Calculated properties

Compound  Space group  Case  Functional  Remark  Result
orthorhombic W$_{6}$NbTa (010)  Imm2  11.2 Å slab  OFR2  -  theoretical E$_{gap}$ 0.00 eV
CdHg2Se2Te  Cm  Br substituting for Te, 1 in 6  HSE06  doubtful  substitution energy 0.03 eV
CaRu4Sn6  I-42m  -  PET-OMAD-S (machine-learned potential)  -  stiffness matrix element C44 71.89 GPa; Poisson's ratio from the Hill-averaged bulk and shear moduli 0.278; longitudinal wave velocity of the polycrystalline aggregate 4.936 km s⁻¹; polycrystalline transverse sound velocity 2.737 km s⁻¹; Debye temperature Θ$_{D}$ from the average sound velocity 330.1 K
monoclinic SnIn$_{2}$PdCu$_{5}$Sb  Pm  -  MACE-MPA-0 (machine-learned potential)  -  bulk elastic modulus 76 GPa
monoclinic ZnY$_{6}$Se$_{5}$  C2/m  neutral Zn$_\text{i}$ defect, 36-atom host supercell  PBEsol  -  electronic density of states near the Fermi level (within about 0.4 eV) 0.417 states/eV per atom
tetragonal Zn$_{3}$Au$_{2}$Rh  P4/mmm  -  HSE06  -  bulk elastic modulus 136 GPa
cubic ZnFe$_{4}$Ti  F$\bar{4}$3m  neutral V$_\text{Fe}$ defect, 24-atom host supercell  r2SCAN  doubtful  electronic density of states near the Fermi level (within about 0.4 eV) 0.701 states/eV per atom; spin polarization ratio near the Fermi energy -43.31 %; total spin magnetic moment of the cell 29.44 μB; maximum atom-resolved spin moment 2.670 μB
Nb4Ru5Co  C2/m  (100) surface, 13.3 Å film  r2SCAN  -  electronic density of states near the Fermi level (within about 0.2 eV) 0.665 states/eV per atom